HSE run on Zr2Fe8Si3Ge [Amm2] (remark: doubtful) finished: atomic volume = 14.2 Å³/atom
MACE-MPA-0 (machine-learned potential) run on RbK2Ag3C6 (rubidium potassium silver carbide) [C2/m] finished: atomic volume = 25.7 Å³/atom